r2SCAN+SOC gives electrons in CaTa4O11 (space group P6322) a Seebeck coefficient (1e+18 cm⁻³ doping, 300 K) of -638 uV/K, a Seebeck coefficient (1e+19 cm⁻³ doping, 300 K) of -441 uV/K, a Seebeck coefficient (1e+20 cm⁻³ doping, 300 K) of -249 uV/K and a Seebeck coefficient (1e+21 cm⁻³ doping, 300 K) of -85 uV/K. HSE06+SOC gives hole carriers in β-C2S (remark: The holes are so heavy that they may hop rather than move in bands, which the calculation assumes) a Seebeck coefficient (1e+18 cm⁻³ doping, 300 K) of 771 uV/K, a Seebeck coefficient (1e+19 cm⁻³ doping, 300 K) of 573 uV/K, a Seebeck coefficient (1e+20 cm⁻³ doping, 300 K) of 375 uV/K and a Seebeck coefficient (1e+21 cm⁻³ doping, 300 K) of 184 uV/K. r2SCAN+SOC predicts that holes in Sn5O6 (space group P21/c) has a Seebeck coefficient (1e+18 cm⁻³ doping, 300 K) of 579 uV/K, a Seebeck coefficient (1e+19 cm⁻³ doping, 300 K) of 382 uV/K, a Seebeck coefficient (1e+20 cm⁻³ doping, 300 K) of 201 uV/K and a Seebeck coefficient (1e+21 cm⁻³ doping, 300 K) of 60 uV/K. HSE06+SOC predicts that hole carriers in Ba2Bi2Zn (space group Ibam) has a Seebeck coefficient (1e+18 cm⁻³ doping, 300 K) of 23 uV/K, a Seebeck coefficient (1e+19 cm⁻³ doping, 300 K) of 29 uV/K, a Seebeck coefficient (1e+20 cm⁻³ doping, 300 K) of 52 uV/K and a Seebeck coefficient (1e+21 cm⁻³ doping, 300 K) of 17 uV/K. HSE06+SOC predicts that holes in zinc-blende GaAs (space group F-43m) has a Seebeck coefficient (1e+18 cm⁻³ doping, 300 K) of 431 uV/K, a Seebeck coefficient (1e+19 cm⁻³ doping, 300 K) of 240 uV/K, a Seebeck coefficient (1e+20 cm⁻³ doping, 300 K) of 95 uV/K and a Seebeck coefficient (1e+21 cm⁻³ doping, 300 K) of 37 uV/K. r2SCAN+SOC gives hole carriers in barium dodecahydro-closo-dodecaborate (space group P31c) (remark: The holes are so heavy that they may hop rather than move in bands, which the calculation assumes) a Seebeck coefficient (1e+18 cm⁻³ doping, 300 K) of 800 uV/K, a Seebeck coefficient (1e+19 cm⁻³ doping, 300 K) of 602 uV/K, a Seebeck coefficient (1e+20 cm⁻³ doping, 300 K) of 403 uV/K and a Seebeck coefficient (1e+21 cm⁻³ doping, 300 K) of 204 uV/K. r2SCAN+SOC predicts that holes in Ca4PtO6 (space group R-3c) (remark: The holes are so heavy that they may hop rather than move in bands, which the calculation assumes) has a Seebeck coefficient (1e+18 cm⁻³ doping, 300 K) of 777 uV/K, a Seebeck coefficient (1e+19 cm⁻³ doping, 300 K) of 579 uV/K, a Seebeck coefficient (1e+20 cm⁻³ doping, 300 K) of 380 uV/K and a Seebeck coefficient (1e+21 cm⁻³ doping, 300 K) of 177 uV/K. HSE06+SOC predicts that mobile electrons in BaPtSi (space group P2_13) has a Seebeck coefficient (1e+18 cm⁻³ doping, 300 K) of 7 uV/K, a Seebeck coefficient (1e+19 cm⁻³ doping, 300 K) of 7 uV/K, a Seebeck coefficient (1e+20 cm⁻³ doping, 300 K) of 7 uV/K and a Seebeck coefficient (1e+21 cm⁻³ doping, 300 K) of 2 uV/K.